Computed values

Li3Al2GaS6 (Cm) by vdW-DF3-opt1 (remark: doubtful) -> mean electron effective mass 0.42 m_e
Ru2Ni(001) slab (Cmcm, No. 63), 8.4 Å film by DFT (r2SCAN) -> surface energy 2.51 J/m2
BaAgGaGe2(100) slab (I-4m2, No. 119), 4.6 Å film by TM (remark: doubtful: it includes the strain energy of another functional's geometry) -> surface energy 0.87 J/m2
Sc3Ni8In (R3m, No. 160), magnesium replacing indium, 1 in 4 by SevenNet-l3i5 (machine-learned potential) -> substitution energy -0.08 eV